Calculated properties

1. YCo4Ga (space group F-43m), uniaxial [001] strain of -2%: PBEsol+DMFT calculated band gap Eg 0.00 eV